* monoclinic PtTaGe (P21/m): PBEsol volume 15.9 Å³ per atom
* Ga4BPAs4 (Imm2): PBEsol volume 20.2 Å³ per atom